DFT results

Within r²SCAN with HSE06 band edges, O vacancy in In(NO3)3 in Cc (site 4a at 0.52 0.47 0.71) (remark: further charges may be stable) is found to have a transition level above valence band (+1/0) of 1.01 eV and a transition level below conduction band (+1/0) of 4.29 eV.